In2TeSe (space group C2/m), free-standing 2D crystal, 2-layer stack
functional: rev-vdW-DF2
remark: doubtful: two programs disagree under rev-vdW-DF2
me*: 0.28 m0

Cd4MgS4Te (space group I-4m2)
functional: GGA-PBE
me*: 0.12 m0

InGaAl3B3N8 (space group Pm)
functional: GGA-PBEsol
me*: 0.42 m0

HfRbCsF6 (space group P3m1)
functional: GGA-PBEsol
me*: 0.51 m0